DFT results

PBEsol+DMFT gives Zr3CoAl3Sn2 (space group P-62m) a largest screened d-shell local moment in the paramagnetic phase of 0.412 μB, a largest instantaneous d-shell magnetic moment of 1.420 μB and a quasiparticle mass enhancement 1/Z of 1.247.
PBEsol+DMFT gives a film with its surfaces parallel to the (001) planes of NiCuTe (thickness ≈ 12 Å, indices referred to the ordered cell, Fe substituted for the outermost Cu) a largest screened d-shell local moment in the paramagnetic phase of 2.713 μB and a largest instantaneous d-shell magnetic moment of 2.835 μB.